Simulation summary

| Crystal | Case | Functional | Remark | Shortest bond length Ge-Ge [Å] | Longest bond length Ge-Ge [Å] | Bond length Ge-Cl (to the adsorbate) [Å] |
|---|---|---|---|---|---|---|
| bare Ge(100), with buckled dimers (p(2×2)) | surface Ge atom (bonded to 3 Ge, and to Cl of the adsorbate; 0.5 Å below the adsorbate-free surface's top heavy atom) beside the adsorbed product of the step AlCl3 → AlCl2* + Cl*, coverage 0.78 per nm² | r2SCAN+rVV10 | the product may have lower forms | 2.46 | 2.52 | 2.19 |